## Nb<sub>2</sub>WMoS<sub>8</sub> (Pm), Sb at the Nb position (site 1 of 2), 1 out of 4
OFR2 results
D(E) averaged from about 0.4 eV below to about 0.4 eV above E<sub>F</sub>: 0.370 states/eV per atom